DFT results

ordered Cd₀.₈Zn₀.₂Te in Cm, #8, point defect Va_Cd (q = 0) (site 4 of 4), 30-atom cell / r²SCAN / average outward breathing displacement of the defect's nearest neighbours -0.232 Å / max. displacement of host atoms 0.316 Å
TiMnRuSi in F4̄3m, #216, point defect Ti_Mn (q = 0), 32-atom cell / r²SCAN / average outward breathing displacement of the defect's nearest neighbours 0.088 Å / max. displacement of host atoms 0.092 Å